Simulation summary

ZrTiTe3 (P21/m); r2SCAN; average distance from Zr to its 6 nearest neighbors 2.937 angstrom
Mg4ZrTi3O12 (P-1); HSE06; average distance from Zr to its 6 nearest neighbors 2.072 angstrom